In7As5Sb2 (Cm, monoclinic), neutral interstitial fluorine (F_i), 42-atom simulation cell, with respect to the elemental phases by SevenNet-0 (machine-learned potential) -> formation energy -2.6 eV